At the TASK level, an O vacancy in the interfacial region of orthorhombic HfO$_{2}$(100) on amorphous SiO$_{2}$ (4.4 Å deep in the a-SiO$_{2}$ layer measured from interface 1, bonded to 2 Si) (remark: one site in one model; a metastable level in HSE06; the same calculation in HSE06 missed its lab check) shows an ε(+1/0) − E$_{VBM}$ (orthorhombic HfO$_{2}$) of 3.79 eV.